First-principles data

Task: estimate the r²SCAN result for infinite-layer LaNiO2 (+0.8% uniaxial strain parallel to [001]).
Answer: mean transverse normal strain -0.151 %